DFT results

- monoclinic Ca₃Ni₂Ga₄ (space group C2/m), (010) facet, t_film = 8.6 Å: mBEEF (remark: doubtful: it includes the strain energy of another functional's geometry) surface energy 1.03 J/m2
- rhombohedral Hf₃RhS₆ (space group R3̄), (112̄0) facet, t_film = 6.1 Å: DFT-PBEsol surface energy 0.82 J/m2
- Sb4SeTe5 (space group R3m), Ge substituting for Sb (site 2 of 4), 1 in 16: r²SCAN+D3(BJ) substitution energy 0.30 eV
- FeSi2, (110) film, about 8 Å thick: GAM work function 4.69 eV